First-principles data

crystal  symmetry  system  functional  result
1T-HfS₂  No. 164  neutral missing sulfur atom, S-rich  r2SCAN+rVV10  formation enthalpy 4.2 eV
GeSiO4  P3121  P on Si's site, in the growth that favours it most  r2SCAN with HSE06 band edges  formation energy at the VBM for charge state +1 -3.66 eV; formation energy at the VBM for charge state 0 1.96 eV; formation energy at the VBM for charge state -1 7.21 eV
Sc9Te2  Cmc21  -  DFT (r2SCAN)  net magnetic moment μ 0.0 μB/atom
Sr₂Zn₂O₂SeS  No. 156  missing zinc atom, site 1c at 2/3 1/3 0.26, in the growth that favours it most  r2SCAN with HSE06 band edges  midgap formation energy 2.01 eV